1. Li2MnF5 [C2/c]: r²SCAN+U bulk over shear modulus 2.08, longitudinal sound speed 5.38 km/s, transverse sound speed 2.91 km/s, mean sound speed 3.25 km/s, Debye temperature 442 K, minimum lattice thermal conductivity 1.3 W/(m K)
2. Cd3ZnO4 [Pmn2_1]: r²SCAN bulk over shear modulus 5.59, longitudinal sound speed 4.73 km/s, transverse sound speed 1.80 km/s, mean sound speed 2.04 km/s, Debye temperature 246 K, minimum lattice thermal conductivity 0.76 W/(m K)
3. BaCu5GaP2 [P4/mmm]: r²SCAN (remark: metallic, and in good metals electrons carry most of the heat) bulk over shear modulus 2.20, longitudinal sound speed 4.53 km/s, transverse sound speed 2.41 km/s, mean sound speed 2.70 km/s, Debye temperature 317 K, minimum lattice thermal conductivity 0.81 W/(m K)
4. Sc4Sb2AsP [P2/m]: r²SCAN (remark: metallic, and in good metals electrons carry most of the heat) bulk over shear modulus 1.67, longitudinal sound speed 5.50 km/s, transverse sound speed 3.17 km/s, mean sound speed 3.52 km/s, Debye temperature 372 K, minimum lattice thermal conductivity 0.83 W/(m K)
5. HoMn6Ge6 [P6/mmm]: r²SCAN (remark: metallic, and in good metals electrons carry most of the heat) bulk over shear modulus 1.37, longitudinal sound speed 5.69 km/s, transverse sound speed 3.46 km/s, mean sound speed 3.82 km/s, Debye temperature 467 K, minimum lattice thermal conductivity 1.2 W/(m K)
6. LiCa2Ge3 [Pnnm]: r²SCAN (remark: metallic, and in good metals electrons carry most of the heat) bulk over shear modulus 1.33, longitudinal sound speed 5.05 km/s, transverse sound speed 3.09 km/s, mean sound speed 3.41 km/s, Debye temperature 361 K, minimum lattice thermal conductivity 0.79 W/(m K)
7. Y3IrSi3 [C2/m]: r²SCAN (remark: metallic, and in good metals electrons carry most of the heat) bulk over shear modulus 1.46, longitudinal sound speed 5.70 km/s, transverse sound speed 3.42 km/s, mean sound speed 3.78 km/s, Debye temperature 413 K, minimum lattice thermal conductivity 0.94 W/(m K)
8. YbPd2Ge2 [I4/mmm]: r²SCAN (remark: metallic, and in good metals electrons carry most of the heat) bulk over shear modulus 3.42, longitudinal sound speed 3.90 km/s, transverse sound speed 1.79 km/s, mean sound speed 2.01 km/s, Debye temperature 227 K, minimum lattice thermal conductivity 0.60 W/(m K)